DFT results

low-density a-InGaZnO4 (ρ = 4.75 g/cm³), O atom (bonded to 1 Ga and 2 Zn; 3.40 Å from the defect) at an O vacancy holding one H (charge -1; as H on metal; the missing O was bonded to 1 In and 2 Ga; nearest metals Ga at 1.6 Å, Ga at 1.8 Å, In at 2.3 Å, Zn at 3.2 Å and Zn at 3.2 Å) | LAK on r2SCAN geometries (remark: such values missed their lab check; a learned potential made the glass; metals trap two of the electrons, and in HSE06 such forms are almost never as stable as charge +1) | NQCC C_Q for ¹⁷O 4.79 MHz